Calculated properties

Pb2HfNbO6 in I4mm, on the lattice of Pb2HfTiO6 | AM05 | electronic density of states near the Fermi level (within about 0.2 eV): 0.386 states/eV per atom
hafnium tantalum niobium carbide HfTa2Nb2C5 in R-3m, No. 166, -4.5% (0001) biaxial strain, out-of-plane dimension fixed | DFT (PBE) | electronic density of states near the Fermi level (within about 0.2 eV): 0.283 states/eV per atom | ΔE vs. the undeformed cell: 115.9 meV per atom | average in-plane stress (σ_xx + σ_yy)/2 (tensile > 0): -39.13 GPa